Computed values

With transition-state theory on r2SCAN+rVV10, we obtain for the reaction Ru(chd)(CO)3 → C9H7O3Ru* + H* (by C-H scission; Ru(chd)(CO)3 = tricarbonyl(1,3-cyclohexadiene)ruthenium) at a full inhibitor layer of ethanol (bound by EtOH → C2H5O* + ½ H2; 5.7 per nm²) on bare Ru(0001) (1.57 nm² cell, gas at 10 Pa) (remark: not checked against measurements; an unconfirmed saddle; the inhibitors move aside, over an unknown barrier; with estimated vibrations) a log10 A (s⁻¹), reaction from the adsorbed state, 250 °C of 10.2 and a log10 k_fwd (k_fwd in s⁻¹, adsorbed reactant) at 250 °C of -5.1.